Calculated properties

A H$_\text{i}$ center in MnCo$_{7}$ [#225] was studied in DFT (r2SCAN), where its interstitial hydrogen binding energy equals -0.15 eV, its volume change on inserting one H atom equals 2.3 Å3, its H-induced change in net cell magnetic moment (one atom added) equals -0.14 Bohr magnetons and its drop in the cell's total magnetization with one H atom added equals 0.14 Bohr magnetons.
A H$_\text{i}$ center in Pd$_{21}$Pb$_{2}$P$_{6}$ [#225] was studied in DFT (r2SCAN), where its interstitial hydrogen binding energy equals -0.40 eV, its volume change on inserting one H atom equals 4.0 Å3 and its H-induced change in net cell magnetic moment (one atom added) equals 0.00 Bohr magnetons.
Within DFT (r2SCAN), a H$_\text{i}$ center in C15 SrPt$_{2}$ is found to have an interstitial hydrogen binding energy of -0.28 eV, a volume change on inserting one H atom of 4.9 Å3 and a H-induced change in net cell magnetic moment (one atom added) of 0.00 Bohr magnetons.
Within DFT (r2SCAN), a H$_\text{i}$ center in zirconium ruthenium phosphide [#62] (remark: in a cell of 24 atoms) is found to have an interstitial hydrogen binding energy of -0.27 eV and a volume change on inserting one H atom of 2.1 Å3.
A H$_\text{i}$ center in polar orthorhombic hafnia [#29] was studied in DFT (r2SCAN), where its interstitial hydrogen binding energy equals -2.77 eV, its volume change on inserting one H atom equals 1.7 Å3 and its H-induced change in net cell magnetic moment (one atom added) equals 1 Bohr magnetons.
Interstitial H in TaNbC [P3m1] was studied in revTPSS (remark: in a cell of 9 atoms), where its interstitial hydrogen binding energy equals 0.44 eV and its volume change on inserting one H atom equals 2.2 Å3.
Within DFT (r2SCAN), a H$_\text{i}$ center in alpha-niobium dioxide is found to have an interstitial hydrogen binding energy of -0.89 eV, a volume change on inserting one H atom of 3.6 Å3 and a H-induced change in net cell magnetic moment (one atom added) of 1 Bohr magnetons.
Within r2SCAN+rVV10, a H$_\text{i}$ center in Sc$_{4}$Bi$_{3}$Te [#65] is found to have an interstitial hydrogen binding energy of -0.65 eV, a volume change on inserting one H atom of 5.9 Å3 and a H-induced change in net cell magnetic moment (one atom added) of 0.00 Bohr magnetons.
Within DFT (r2SCAN), a H$_\text{i}$ center in SrMg$_{6}$Ga$_{2}$ [#123] is found to have an interstitial hydrogen binding energy of -0.11 eV, a volume change on inserting one H atom of 2.5 Å3 and a H-induced change in net cell magnetic moment (one atom added) of 0.00 Bohr magnetons.
A H$_\text{i}$ center in ScMn$_{2}$Ga$_{5}$ [#139] was studied in DFT (r2SCAN), where its interstitial hydrogen binding energy equals -0.63 eV, its volume change on inserting one H atom equals 3.1 Å3 and its H-induced change in net cell magnetic moment (one atom added) equals 0.14 Bohr magnetons.
Within DFT (r2SCAN), a H$_\text{i}$ center in BaAu$_{2}$Zn$_{3}$ [#12] is found to have an interstitial hydrogen binding energy of 0.14 eV, a volume change on inserting one H atom of 4.6 Å3 and a H-induced change in net cell magnetic moment (one atom added) of 0.00 Bohr magnetons.
Within DFT (r2SCAN), a H$_\text{i}$ center in GdCu$_{5}$In [#62] is found to have an interstitial hydrogen binding energy of -0.01 eV, a volume change on inserting one H atom of 2.6 Å3 and a H-induced change in net cell magnetic moment (one atom added) of -0.18 Bohr magnetons.